{"compound": "spinel cadmium indate", "space_group": "Fd-3m", "system": "neutral indium vacancy defect, supercell size: 28 atoms", "method": "PBEsol", "total magnetization of the cell [Bohr magnetons]": 3, "largest atomic spin magnetic moment [Bohr magnetons]": 0.276}
{"compound": "β-Si3N4", "space_group": "P63/m", "system": "C substituting for N (site 2 of 2), 1 in 16", "method": "PBE", "total magnetization of the cell [Bohr magnetons]": 1, "largest atomic spin magnetic moment [Bohr magnetons]": 0.229}